Task: estimate the r2SCAN+rVV10 result for one HCl molecule in amorphous TiSi2O6 network (at one cell's bottleneck, in a ring of 3 Ti, 3 Si and 6 O atoms, centred 2.05 Å from the nearest atom of the undisturbed glass, closest contact H to O 2.16 Å) (remark: a learned potential made the glass; for the intact gas, which may also react with the glass).
Answer: jump distance 6.2 Å, net displacement of the most displaced host atom in the barrier-crossing event 0.2 Å, barrier height of that single hop above the higher of its two minima, at coarser numerical settings 1.60 eV and single-hop migration barrier from the deeper site (coarser settings) 1.93 eV

Task: estimate the r2SCAN+rVV10 result for one Kr atom in amorphous SnO2 (at one cell's bottleneck, in a ring of 5 Sn and 5 O atoms, centred 1.62 Å from the nearest atom of the undisturbed glass, closest contact Kr to O 2.47 Å) (remark: a learned potential made the glass; bonds of the glass change).
Answer: jump distance 5.7 Å, net displacement of the most displaced host atom in the barrier-crossing event 0.8 Å, barrier height of that single hop above the higher of its two minima, at coarser numerical settings 0.61 eV and single-hop migration barrier from the deeper site (coarser settings) 3.35 eV

Task: estimate the r2SCAN+rVV10 result for one He atom in amorphous SiO_x (x = 1.75) in a supercell of composition Si40O70 (at one cell's bottleneck, in a ring of 7 Si and 6 O atoms, centred 2.45 Å from the nearest atom of the undisturbed glass, closest contact He to O 2.52 Å) (remark: the glass is a bond-switching model).
Answer: jump distance 3.1 Å, net displacement of the most displaced host atom in the barrier-crossing event 0.1 Å, barrier height of that single hop above the higher of its two minima, at coarser numerical settings 0.03 eV and single-hop migration barrier from the deeper site (coarser settings) 0.10 eV

Task: estimate the r2SCAN+rVV10 result for one Ar atom in amorphous Y2O3 network (at the migration bottleneck of one glass model, centred 1.71 Å from the nearest atom before gas insertion, tightest contact 2.61 Å from guest Ar to host O) (remark: a learned potential made the glass; bonds of the glass change; a lower path may be missing).
Answer: jump distance 0.9 Å, net displacement of the most displaced host atom in the barrier-crossing event 1.6 Å, barrier height of that single hop above the higher of its two minima, at coarser numerical settings 0.39 eV and single-hop migration barrier from the deeper site (coarser settings) 0.78 eV

Task: estimate the r2SCAN+rVV10 result for one Ar atom in amorphous Zr2Al2O7 network (at one cell's bottleneck, in a ring of 6 Zr and 6 O atoms, centred 1.05 Å from the nearest atom of the undisturbed glass, closest contact Ar to O 2.49 Å) (remark: a learned potential made the glass; bonds of the glass change; one of the path's saddles is unconfirmed, so the barrier may be too low; a lower path may be missing).
Answer: jump distance 3.2 Å, net displacement of the most displaced host atom in the barrier-crossing event 1.6 Å, barrier height of that single hop above the higher of its two minima, at coarser numerical settings 2.20 eV and single-hop migration barrier from the deeper site (coarser settings) 2.58 eV

Task: estimate the r2SCAN+rVV10 result for one H2 molecule in amorphous La2Si2O7 network (at one cell's bottleneck, in a ring of 2 La, 3 Si and 5 O atoms, centred 1.76 Å from the nearest atom of the undisturbed glass, closest contact H to O 1.96 Å) (remark: a learned potential made the glass; a structure isn't fully relaxed; the top is approximate, as no saddle converged).
Answer: jump distance 3.2 Å, net displacement of the most displaced host atom in the barrier-crossing event 0.4 Å, barrier height of that single hop above the higher of its two minima, at coarser numerical settings 0.60 eV and single-hop migration barrier from the deeper site (coarser settings) 0.65 eV

Q: What does r2SCAN+rVV10 give for one H2 molecule in amorphous In2O3 network (at one cell's bottleneck, in a ring of 4 In and 4 O atoms, centred 1.81 Å from the nearest atom of the undisturbed glass, closest contact H to O 1.89 Å) (remark: a learned potential made the glass; bonds of the glass change; for the intact gas, which may also react with the glass)?
A: The jump distance is 2.7 Å, the net displacement of the most displaced host atom in the barrier-crossing event is 1.1 Å, the barrier height of that single hop above the higher of its two minima, at coarser numerical settings is 0.45 eV and the single-hop migration barrier from the deeper site (coarser settings) is 0.48 eV.

Q: What does r2SCAN+rVV10 give for one Kr atom in amorphous MgSiO3 network (at one cell's bottleneck, in a ring of 3 Mg, 2 Si and 5 O atoms, centred 1.49 Å from the nearest atom of the undisturbed glass, closest contact Kr to O 2.55 Å) (remark: a learned potential made the glass; bonds of the glass change; one of the path's saddles is unconfirmed, so the barrier may be too low; a lower path may be missing)?
A: The jump distance is 4.0 Å, the net displacement of the most displaced host atom in the barrier-crossing event is 0.6 Å, the barrier height of that single hop above the higher of its two minima, at coarser numerical settings is 0.94 eV and the single-hop migration barrier from the deeper site (coarser settings) is 2.27 eV.